Calculated properties

When fluorine at the carbon position paired with a vacancy on the carbon sublattice (F_{C}–V_{C}) in 4H-SiC in P63mc, hexagonal (C_k–C_k site pair, M(q = +1) = 0 μ_B, M(q = 0) = 1 μ_B, with the q = +1 state metastable) is calculated with DFT-HSE06 (remark: one vibration describes it poorly; such values missed their lab check), the Huang–Rhys factor in charge state +1, starting from the geometry of charge state 0 is 19, the effective mode energy in charge state +1, one-dimensional +1/0 configuration coordinate is 28 meV, the Huang–Rhys factor in charge state 0, starting from the geometry of charge state +1 is 13, the effective mode energy in charge state 0, one-dimensional +1/0 configuration coordinate is 37 meV, the luminescence band width at 0 K for capture of an electron by the defect with charge +1 is 0.26 eV and the PL band width W(0 K) for hole capture by the 0 state is 0.32 eV.
We ran HISS on a Si dangling bond (backed by three N) with added SH near the interface of Si3N4 on the polar faces of GaN (1.0 Å into the amorphous Si3N4 from interface 2, the N face, (000-1), of GaN against Si3N4) (remark: one site in one model; the site was built around H, so may be tight; a lower structure may be missing; the passivant also bonds to other atoms; the passivant doesn't stay bonded at the defect; the defect moves or rebonds away from this site; not checked against measurements) and found that its passivation energy relative to a free SH radical (positive for binding), mid-gap Fermi level in GaN is 2.81 eV.
When the homogeneous gas reaction MoOCl4 + HBr → Mo(OH)BrCl4 (addition route) is calculated with ωB97X-D3(BJ), the H···Br distance for the cleaved bond in the product is 2.53 Å, the MBO(H···Br) for the cleaved bond in the product is 0.03, the interatomic distance R(Mo-Br) of the newly created bond in the product is 2.52 Å, the Mo–Br Mayer bond order in the product (new bond) is 1.04, the interatomic distance R(H-O) of the newly created bond in the product is 0.97 Å and the H–O Mayer bond order in the product (new bond) is 0.91.
We ran DFT-HSE06 on rhenium at the titanium position (Re_{Ti}) in tetragonal SrTiO3 in I4/mcm, tetragonal (charge +2, spin 1/2, about C1 symmetry, nucleus: Sr with 12 O at 2.64 to 2.94 Å, 3.43 Å from the atom with the most spin) (remark: some of the distortion may be the host's own; the isotropic part lacks core polarization) and found that its smallest-magnitude principal value of the ⁸⁷Sr hyperfine tensor is -0.33 MHz, its intermediate-magnitude principal value of the ⁸⁷Sr hyperfine tensor is -0.41 MHz and its largest-magnitude principal value of the ⁸⁷Sr hyperfine tensor is -0.77 MHz.